First-principles data

compound & space group & case & theory & result \\
\hline
Sb$_{2}$SSeI$_{2}$ & Pmn2$_{1}$ & - & PET-MAD-S 1.6+D3(BJ) (machine-learned potential) & cell volume per atom 31.0 Å3/atom \\
GeSi2C3 & P63mc & - & SCAN & hole conductivity effective mass (directional harmonic mean) 0.549 m0 \\
GaInAlSb$_{3}$ & P$\bar{4}$m2 & 1 + 1 superlattice & MACE-MPA-0 (machine-learned potential) & cell volume per atom 31.8 Å3/atom \\
BiSbSe3 & Cc & - & DFT (PBE) & hole conductivity effective mass (directional harmonic mean) 0.682 m0 \\
NiCoFe & P3m1 & - & EAM (force field) & cell volume per atom 11.2 Å3/atom \\
CdPbSeS & R3m & - & r2SCAN meta-GGA & cell volume per atom 24.7 Å3/atom \\
Zr2TaTiSi4 & Pm & 2 + 2 superlattice & DFT (PBEsol) & mean density of states in a window of roughly ±0.4 eV centred on E$_{F}$ 0.403 states/eV per atom \\
GeSSe & P3m1 & - & PBEsol+D3(BJ) & formation enthalpy -0.28 eV/atom \\